Calculated properties

1. CH2CN(ads) on (Ni,Si)-terminated NiSi(111) with preadsorbed Ni (2.6 nm⁻²), A = 1.16 nm²: rev-vdW-DF2 shortest bond from adsorbate C to surface Ni 2.06 Å, shortest bond from adsorbate C to surface Si 1.94 Å, shortest bond from adsorbate N to surface Si 1.80 Å, C-H bond length within the adsorbate 1.09 Å, C-C bond length within the adsorbate 1.39 Å, C-N bond length within the adsorbate 1.46 Å